First-principles data

HSE06 run on BeCd₂SeTe₂ (Imm2), neutral Cd_Te (next to 4 Cd), supercell size: 30 atoms finished: theoretical largest spacing between adjacent energy levels near the Fermi level = 1.762 eV, theoretical energy gap between occupied and unoccupied states = 1.762 eV
r2SCAN run on SrTaIr₂Al (I-4m2), neutral V_Ir, 25-atom simulation cell, with respect to the elemental phases finished: energy of formation = 3.46 eV
r2SCAN run on (100) KNaCdSnS₄ surface (I-4), 10.5-Å-thick slab finished: surface energy γ = 0.37 J/m^2
HSE06+D3 run on Hf₂ZrTiS₈ (Pm), ultrathin sheet, 2-layer finished: energy of cleavage = 0.27 J/m^2
HSE06 run on Sc₂PtPd, slab cut parallel to the (110) plane, thickness: approx. 9 Å finished: theoretical band gap Eg = 0.00 eV
r2SCAN run on Mg₄W₃TeO₁₆ (C2) finished: enthalpy of formation = -2.47 eV atom⁻¹
PBEsol run on Hg₂Zn₅Te₇ (I-4m2), neutral Teᵢ, supercell size: 28 atoms finished: theoretical largest spacing between adjacent energy levels near the Fermi level = 0.565 eV, theoretical energy gap between occupied and unoccupied states = 0.565 eV
HSE06 run on cubic Ca₂Sn, P_Sn, 1-in-8 replacement (remark: doubtful: the k-mesh, or the interpolation on it, may be too coarse) finished: theoretical largest spacing between adjacent energy levels near the Fermi level = 0.806 eV, total spin moment per cell = 0.250 Bohr magnetons, maximum atom-resolved spin moment = 0.009 Bohr magnetons; vs experiment: undoped Ca2Sn (Pnma): band gap = 0.9 eV (298 K)